Computed values

[r2SCAN+SOC] Nb2Fe3Si [P63/mmc]: magnetic anisotropy constant K = -0.086 MJ/m³, MAE = -0.014 meV per magnetic atom
[r²SCAN] InAl4S7 [Pmn21]: In RMS displacement per axis at 0 K = 0.049 Å, Al RMS displacement per axis at 0 K = 0.053 Å, S RMS displacement per axis at 0 K = 0.056 Å
[r²SCAN] SrIrTeO6 [P312]: magnitude of the Ir quadrupole coupling constant = 608 MHz, highest nuclear quadrupole resonance frequency of iridium = 309 MHz
[r2SCAN with HSE06 band edges] LiTiF5 [C2/c], Al_{Ti}, in the growth that favours it most (remark: further charges may be stable): formation energy with the Fermi level at midgap = 0.78 eV
[r2SCAN+SOC] Mo3Cr4 [I4/mmm]: magnetic anisotropy constant K = -0.22 MJ/m³, MAE = -0.027 meV per magnetic atom
[r2SCAN+U shifted to the HSE06 gap] Ba2Mn2TiSi2O9(PO4) [P-1]: absorption coefficient at 589 nm from direct transitions = 7.5 per μm
[r2SCAN+rVV10] Ir(111) on a RuB2(110) substrate: angle of contact = 56 degrees
[r2SCAN+SOC] Bi3InTe6 [R3m], hole carriers (remark: The undoped crystal's own electrons and holes change the coefficient by 10 μV/K or more up to 10¹⁹ per cm³ at 300 K, up to 10²⁰ at 600 K and up to 10²⁰ at 900 K, and the second set's often at heavier doping and lower temperature too. Those values, of which some even have their sign reversed, hang on the gap, and on giving electrons and holes the same relaxation time. r2SCAN usually makes a gap too narrow. HSE06 gives these bands a gap of 0.03 eV): thermoelectric power (TEP) at 600 K with doping of 1e+19 per cubic centimetre = -11 μV K⁻¹, thermoelectric power (TEP) at 600 K with doping of 1e+21 per cubic centimetre = 88 μV K⁻¹
[r2SCAN+SOC] CrMnFe2N [P4/mmm]: μ_orb of Mn (spins ∥ c) = 0.008 μB, μ_orb of Fe (spins ∥ c) = 0.049 μB, orbital contribution to the Mn magnetic moment with spins oriented along the a axis = 0.013 μB
[r²SCAN] LiHgPO4 [P-421m]: magnitude of the Hg quadrupole coupling constant = 426 MHz, highest nuclear quadrupole resonance frequency of mercury = 213 MHz
[HSE06+SOC] Ba2Sr2Bi2S [I4/mmm]: intrinsic a-axis conductivity per unit relaxation time (σ_a/τ) at room temperature = 1.6e-05 ×10¹⁸ per Ω m s, intrinsic a-axis conductivity per unit relaxation time (σ_a/τ) at T = 600 K = 0.015 ×10¹⁸ per Ω m s, intrinsic a-axis conductivity per unit relaxation time (σ_a/τ) at T = 900 K = 0.19 ×10¹⁸ per Ω m s, undoped electrical conductivity over relaxation time along the c axis at 600 K = 0.0049 ×10¹⁸ per Ω m s, undoped electrical conductivity over relaxation time along the c axis at 900 K = 0.055 ×10¹⁸ per Ω m s
[r2SCAN+rVV10] Ca2GaBiSb [Pmmn], 121Sb nuclear gamma resonance (NGR) spectrum: quadrupole asymmetry parameter for antimony = 0.18
[r²SCAN] Lu/6H-SiC(000-1) Schottky contact: interface energy = 0.48 J/m²
[HSE06+SOC] Cu2AuSbS4 [I-42m], hole carriers: maximum power factor divided by relaxation time at room temperature = 13 ×10¹⁰ W/(m K² s), maximum power factor divided by relaxation time at 600 K = 41 ×10¹⁰ W/(m K² s), maximum power factor divided by relaxation time at 900 K = 73 ×10¹⁰ W/(m K² s)
[r²SCAN] YIrSi2 [Cmcm], 193Ir nuclear gamma resonance (NGR) spectrum: ΔE_Q(Ir) = 0.74 mm/s, electric field gradient V_zz at Ir = 4.73 ×10²¹ V/m², quadrupole asymmetry parameter for iridium = 0.32
[r2SCAN+rVV10] tetragonal MgSiAs2(101)/rhombohedral CuFeO2(01-12) junction: interfacial dipole = -0.01 eV